Within optB88-vdW, Cs₃KRb₂Au₃Cl₃ (Cm) (remark: doubtful: it includes the strain energy of another functional's geometry) is found to have a ΔH_f of -1.29 eV atom⁻¹.
Within r2SCAN, Pb₅S₄Te (R3̄m) (+1% biaxial strain in the (11-20) plane) (remark: without LO-TO splitting) is found to have a highest-frequency Γ mode without LO–TO splitting of 226 1/cm.
PbSnSe2 (Pmmn) was studied in HSE06, where its calculated band-gap energy equals 0.18 eV.
Within r2SCAN, KInMoWO8 (P3m1) is found to have an ω_max(Γ) of the simulation cell of 1014 1/cm and an E_mix (ref. KInMo₂O₈ and KInW₂O₈, both P3̄m1) of 0.110 meV/atom.
Sc₂RuNi (P4/mmm) was studied in r2SCAN (remark: doubtful), where its density of states N(E) averaged over approximately E_F ± 0.2 eV equals 0.382 states/eV per atom and its mean Fermi velocity ⟨v_F⟩ equals 4.066 10⁵ m/s.
Within HSE06, Pd₂InGa (P4/mmm) (remark: doubtful) is found to have a density of states N(E) averaged over approximately E_F ± 0.2 eV of 0.274 states/eV per atom and a mean Fermi velocity ⟨v_F⟩ of 9.924 10⁵ m/s.
Within r2SCAN+D3(BJ), Al₆P₂AsSb₃ (P3m1) is found to have a hole effective mass (harmonic mean over directions) of 0.304 m_0.
Within LDA, Y2NiIn (P4/mmm) (remark: without LO-TO splitting) is found to have a highest-frequency Γ mode without LO–TO splitting of 173 1/cm.
Within PBEsol, CdAlSiN3 (P21) (+1.5% biaxial strain in the (100) plane) is found to have a cell volume per atom of 11.5 Å³/atom.
Within LDA, Ta₂AgAl₅ (P4/mmm) is found to have a density of states N(E) averaged over approximately E_F ± 0.2 eV of 0.586 states/eV per atom.
Within r2SCAN+D3(BJ), Ca4Bi6O13 (Amm2) is found to have a hole effective mass (harmonic mean over directions) of 1.225 m_0.
gallium monophosphide (Fm3̄m) (on the lattice of InP) was studied in r2SCAN+SOC, where its density of states N(E) averaged over approximately E_F ± 0.2 eV equals 0.649 states/eV per atom and its mean Fermi velocity ⟨v_F⟩ equals 7.236 10⁵ m/s.